r2SCAN gives D024 Pt₃Zr in P6₃/mmc, hexagonal a plasma frequency of 2.20 eV, an RMS Fermi velocity of 5.36 ×10⁵ m/s, a ρλ of 60.6 ×10⁻¹⁶ Ω m², an ωp,min of 1.96 eV, a plasma frequency along the direction where it is highest of 2.61 eV and a ρ × λ (best axis) of 39.7 ×10⁻¹⁶ Ω m².
r2SCAN gives orthorhombic Ta₂TiSi in Cmcm, orthorhombic a plasma frequency of 2.83 eV, an RMS Fermi velocity of 3.02 ×10⁵ m/s, a ρλ of 20.6 ×10⁻¹⁶ Ω m², an ωp,min of 2.45 eV, a plasma frequency along the direction where it is highest of 3.15 eV and a ρ × λ (best axis) of 18.4 ×10⁻¹⁶ Ω m².
r2SCAN predicts that orthorhombic Sn₂Mg₅Ge₂ in Cmce, orthorhombic has a plasma frequency of 4.24 eV, an RMS Fermi velocity of 9.01 ×10⁵ m/s, a ρλ of 26.8 ×10⁻¹⁶ Ω m², an ωp,min of 0.96 eV, a plasma frequency along the direction where it is highest of 5.34 eV and a ρ × λ (best axis) of 17.6 ×10⁻¹⁶ Ω m².
r2SCAN gives monoclinic NiMoB in P2₁/m, monoclinic a plasma frequency of 2.25 eV, an RMS Fermi velocity of 1.83 ×10⁵ m/s, a ρλ of 19.2 ×10⁻¹⁶ Ω m², an ωp,min of 2.03 eV, a plasma frequency along the direction where it is highest of 2.36 eV and a ρ × λ (best axis) of 17.3 ×10⁻¹⁶ Ω m².
r2SCAN gives cubic NbHfSrBaO₆ in F-43m, cubic a plasma frequency of 2.84 eV, an RMS Fermi velocity of 4.22 ×10⁵ m/s and a ρλ of 27.0 ×10⁻¹⁶ Ω m².
r2SCAN predicts that orthorhombic InAg₂Mg₆ in Immm, orthorhombic has a plasma frequency of 4.80 eV, an RMS Fermi velocity of 7.87 ×10⁵ m/s, a ρλ of 17.8 ×10⁻¹⁶ Ω m², an ωp,min of 4.56 eV, a plasma frequency along the direction where it is highest of 5.09 eV and a ρ × λ (best axis) of 16.0 ×10⁻¹⁶ Ω m².
r2SCAN+rVV10 predicts that triclinic BiCdSb in P-1, triclinic has a plasma frequency of 4.45 eV, an RMS Fermi velocity of 9.03 ×10⁵ m/s, a ρλ of 25.5 ×10⁻¹⁶ Ω m², an ωp,min of 2.39 eV, a plasma frequency along the direction where it is highest of 5.53 eV and a ρ × λ (best axis) of 17.1 ×10⁻¹⁶ Ω m².
r2SCAN gives tetragonal CuPt₇Ge₂ in I4/mmm, tetragonal a plasma frequency of 4.55 eV, an RMS Fermi velocity of 4.68 ×10⁵ m/s, a ρλ of 12.5 ×10⁻¹⁶ Ω m², an ωp,min of 4.44 eV, a plasma frequency along the direction where it is highest of 4.61 eV and a ρ × λ (best axis) of 12.3 ×10⁻¹⁶ Ω m².